Simulation summary

Q: What does HSE06 give for AlO in I4/mmm?
A: The volume per atom is 12.7 Å³/atom.